Q: What does DFT-r2SCAN give for PtRb₂H₄ (space group P4₂/mnm)?
A: The electric field gradient (EFG) Vzz at rubidium nuclei is 1.81 ×10²¹ V/m², the Rb quadrupolar asymmetry parameter ηQ is 0.00, the Rb NQCC (absolute value) is 5.83 MHz and the highest nuclear quadrupole resonance frequency of rubidium is 2.92 MHz.

Task: estimate the DFT-r2SCAN result for TiRhPtAl (space group I-4m2).
Answer: electric field gradient (EFG) Vzz at aluminum nuclei 0.41 ×10²¹ V/m², Al quadrupolar asymmetry parameter ηQ 0.00, Al NQCC (absolute value) 1.44 MHz and highest nuclear quadrupole resonance frequency of aluminum 0.431 MHz

Task: estimate the r²SCAN+U result for ZrMn₂F₈ (space group I-4).
Answer: electric field gradient (EFG) Vzz at manganese nuclei 3.06 ×10²¹ V/m², Mn quadrupolar asymmetry parameter ηQ 0.42, Mn NQCC (absolute value) 24.4 MHz, highest nuclear quadrupole resonance frequency of manganese 7.10 MHz, electric field gradient (EFG) Vzz at zirconium nuclei 7.28 ×10²¹ V/m² and Zr quadrupolar asymmetry parameter ηQ 0.00

Task: estimate the DFT-r2SCAN result for RhLaBa₂O₆ (space group Fm-3m).
Answer: electric field gradient (EFG) Vzz at barium nuclei 0.00 ×10²¹ V/m², electric field gradient (EFG) Vzz at lanthanum nuclei 0.00 ×10²¹ V/m², electric field gradient (EFG) Vzz at rhodium nuclei 0.00 ×10²¹ V/m², electric field gradient (EFG) Vzz at oxygen nuclei 5.83 ×10²¹ V/m², O quadrupolar asymmetry parameter ηQ 0.00 and O NQCC (absolute value) 3.61 MHz

Task: estimate the r²SCAN+rVV10 result for AuBaAs₂ (space group Cmcm).
Answer: electric field gradient (EFG) Vzz at barium nuclei 2.44 ×10²¹ V/m², Ba quadrupolar asymmetry parameter ηQ 0.25, Ba NQCC (absolute value) 13.9 MHz and highest nuclear quadrupole resonance frequency of barium 7.02 MHz

Q: What does DFT-r2SCAN give for AuNiTi (space group I4mm)?
A: The electric field gradient (EFG) Vzz at titanium nuclei is 0.45 ×10²¹ V/m², the Ti quadrupolar asymmetry parameter ηQ is 0.00, the Ti NQCC (absolute value) is 2.67 MHz, the highest nuclear quadrupole resonance frequency of titanium is 0.572 MHz, the electric field gradient (EFG) Vzz at nickel nuclei is -3.18 ×10²¹ V/m² and the Ni quadrupolar asymmetry parameter ηQ is 0.00.

Task: estimate the r²SCAN+U result for FeCdCaF₆ (space group P4₂nm).
Answer: electric field gradient (EFG) Vzz at iron nuclei 18.2 ×10²¹ V/m² and Fe quadrupolar asymmetry parameter ηQ 0.27

Q: What does r²SCAN+rVV10 give for C₁₈H₃₂O₂₂Y₂ (space group P-1)?
A: The electric field gradient (EFG) Vzz at yttrium nuclei is 5.38 ×10²¹ V/m² and the Y quadrupolar asymmetry parameter ηQ is 0.55.

Q: What does DFT-r2SCAN give for Co₂HfMg (space group P4/mmm)?
A: The electric field gradient (EFG) Vzz at magnesium nuclei is -0.18 ×10²¹ V/m², the Mg quadrupolar asymmetry parameter ηQ is 0.00, the Mg NQCC (absolute value) is 0.862 MHz, the highest nuclear quadrupole resonance frequency of magnesium is 0.259 MHz, the electric field gradient (EFG) Vzz at hafnium nuclei is 13.2 ×10²¹ V/m² and the Hf quadrupolar asymmetry parameter ηQ is 0.00.

Task: estimate the DFT-r2SCAN result for InZrHf₂ (space group I4/mmm).
Answer: electric field gradient (EFG) Vzz at hafnium nuclei 3.26 ×10²¹ V/m², Hf quadrupolar asymmetry parameter ηQ 0.00, Hf NQCC (absolute value) 265 MHz, highest nuclear quadrupole resonance frequency of hafnium 56.9 MHz, electric field gradient (EFG) Vzz at zirconium nuclei -10.8 ×10²¹ V/m² and Zr quadrupolar asymmetry parameter ηQ 0.00

Q: What does DFT-r2SCAN give for Zn₆Ni₆La (space group Immm)?
A: The electric field gradient (EFG) Vzz at lanthanum nuclei is -3.23 ×10²¹ V/m², the La quadrupolar asymmetry parameter ηQ is 0.00, the La NQCC (absolute value) is 16.1 MHz and the highest nuclear quadrupole resonance frequency of lanthanum is 3.44 MHz.

Q: What does r²SCAN+U give for NiFeCrO4 (space group P4122)?
A: The electric field gradient (EFG) Vzz at nickel nuclei is 0.68 ×10²¹ V/m², the Ni quadrupolar asymmetry parameter ηQ is 0.37, the Ni NQCC (absolute value) is 2.66 MHz, the highest nuclear quadrupole resonance frequency of nickel is 1.36 MHz, the electric field gradient (EFG) Vzz at iron nuclei is -2.29 ×10²¹ V/m² and the Fe quadrupolar asymmetry parameter ηQ is 0.91.

Q: What does r²SCAN+U give for ZnFeO₅As (space group P2₁2₁2₁)?
A: The electric field gradient (EFG) Vzz at arsenic nuclei is 4.96 ×10²¹ V/m², the As quadrupolar asymmetry parameter ηQ is 0.93, the As NQCC (absolute value) is 37.3 MHz and the highest nuclear quadrupole resonance frequency of arsenic is 21.1 MHz.

Task: estimate the r²SCAN+rVV10 result for BaLaCuTeSeS (space group Pnma).
Answer: electric field gradient (EFG) Vzz at barium nuclei 3.95 ×10²¹ V/m², Ba quadrupolar asymmetry parameter ηQ 0.69, Ba NQCC (absolute value) 22.5 MHz, highest nuclear quadrupole resonance frequency of barium 12.1 MHz, electric field gradient (EFG) Vzz at lanthanum nuclei 6.14 ×10²¹ V/m² and La quadrupolar asymmetry parameter ηQ 0.68

Task: estimate the DFT-r2SCAN result for InMgYGe₂ (space group P3m1).
Answer: electric field gradient (EFG) Vzz at indium nuclei -1.50 ×10²¹ V/m², In quadrupolar asymmetry parameter ηQ 0.00, In NQCC (absolute value) 28.0 MHz and highest nuclear quadrupole resonance frequency of indium 4.67 MHz

Q: What does r²SCAN+rVV10 give for IrI2Br (space group C2/m)?
A: The electric field gradient (EFG) Vzz at iodine nuclei is -71.0 ×10²¹ V/m², the I quadrupolar asymmetry parameter ηQ is 0.32, the I NQCC (absolute value) is 1181 MHz, the highest nuclear quadrupole resonance frequency of iodine is 347 MHz, the electric field gradient (EFG) Vzz at bromine nuclei is -42.0 ×10²¹ V/m² and the Br quadrupolar asymmetry parameter ηQ is 0.37.

Task: estimate the DFT-r2SCAN result for orthorhombic IrV.
Answer: electric field gradient (EFG) Vzz at vanadium nuclei -3.84 ×10²¹ V/m², V quadrupolar asymmetry parameter ηQ 0.23, V NQCC (absolute value) 4.83 MHz and highest nuclear quadrupole resonance frequency of vanadium 1.03 MHz

Q: What does DFT-r2SCAN give for ScBiO₃ (space group R-3)?
A: The electric field gradient (EFG) Vzz at bismuth nuclei is -16.2 ×10²¹ V/m², the Bi quadrupolar asymmetry parameter ηQ is 0.00, the Bi NQCC (absolute value) is 165 MHz, the highest nuclear quadrupole resonance frequency of bismuth is 27.6 MHz, the electric field gradient (EFG) Vzz at scandium nuclei is 0.93 ×10²¹ V/m² and the Sc quadrupolar asymmetry parameter ηQ is 0.00.

Q: What does DFT-r2SCAN give for ReThKN₄ (space group P2₁/m)?
A: The electric field gradient (EFG) Vzz at potassium nuclei is -2.83 ×10²¹ V/m², the K quadrupolar asymmetry parameter ηQ is 0.42, the K NQCC (absolute value) is 4.12 MHz, the highest nuclear quadrupole resonance frequency of potassium is 2.12 MHz, the electric field gradient (EFG) Vzz at thorium nuclei is 32.4 ×10²¹ V/m² and the Th quadrupolar asymmetry parameter ηQ is 0.96.

Q: What does DFT-r2SCAN give for Cr2Mn3Ga (space group P4/mmm)?
A: The electric field gradient (EFG) Vzz at chromium nuclei is -0.16 ×10²¹ V/m², the Cr quadrupolar asymmetry parameter ηQ is 0.00, the Cr NQCC (absolute value) is 0.598 MHz, the highest nuclear quadrupole resonance frequency of chromium is 0.299 MHz, the electric field gradient (EFG) Vzz at gallium nuclei is -3.37 ×10²¹ V/m² and the Ga quadrupolar asymmetry parameter ηQ is 0.00.

Q: What does r²SCAN+rVV10 give for SrTh2Se5 (space group P21/c)?
A: The electric field gradient (EFG) Vzz at strontium nuclei is 3.73 ×10²¹ V/m², the Sr quadrupolar asymmetry parameter ηQ is 0.78, the Sr NQCC (absolute value) is 27.5 MHz and the highest nuclear quadrupole resonance frequency of strontium is 4.35 MHz.

Q: What does DFT-r2SCAN give for GdCu2O4 (space group I41/a)?
A: The electric field gradient (EFG) Vzz at gadolinium nuclei is 3.00 ×10²¹ V/m², the Gd quadrupolar asymmetry parameter ηQ is 0.39, the Gd NQCC (absolute value) is 92.0 MHz, the highest nuclear quadrupole resonance frequency of gadolinium is 47.1 MHz, the electric field gradient (EFG) Vzz at copper nuclei is -9.51 ×10²¹ V/m² and the Cu quadrupolar asymmetry parameter ηQ is 0.16.

Task: estimate the r²SCAN+rVV10 result for C₁₀H₁₆N₂O₈ (space group P-1).
Answer: electric field gradient (EFG) Vzz at nitrogen nuclei 2.68 ×10²¹ V/m², N quadrupolar asymmetry parameter ηQ 0.15, N NQCC (absolute value) 1.32 MHz and highest nuclear quadrupole resonance frequency of nitrogen 1.04 MHz

Task: estimate the r²SCAN+rVV10 result for C₁₅H₁₉ClN₂Pd (space group P-1).
Answer: electric field gradient (EFG) Vzz at chlorine nuclei 14.2 ×10²¹ V/m², Cl quadrupolar asymmetry parameter ηQ 0.18, Cl NQCC (absolute value) 28.0 MHz and highest nuclear quadrupole resonance frequency of chlorine 14.1 MHz